Simulation summary

## the reaction Ru(acac)2(CO)2(g) + 3 AlH3(N(CH3)3)(g) → Ru(s) + 3 AlH2(acac)(g) + 3/2 N(CH3)3(g) + 3/2 HCN(g) + 4 H2(g), acac: acetylacetonate
ωB97M-V with measured sublimation enthalpies results
remark: this method missed its lab check
heat of reaction at 298 K (ΔH): -1.92 eV

## conversion of MoBr4(g) + 4/3 (CH3)2NNH2(g) to Mo(s) + 4/3 CH3NCH2(g) + 2/3 N2(g) + 4 HBr(g)
ωB97M-V with measured sublimation enthalpies results
remark: this method missed its lab check
heat of reaction at 298 K (ΔH): -0.13 eV

## reaction 1/2 [RhCl(PF3)2]2(g) + 1/2 HCOOH(g) → Rh(s) + 2 PF3(g) + 1/2 CO2(g) + HCl(g)
ωB97M(2) with measured sublimation enthalpies results
remark: the same calculation in ωB97M-V missed its lab check
heat of reaction at 298 K (ΔH): 1.01 eV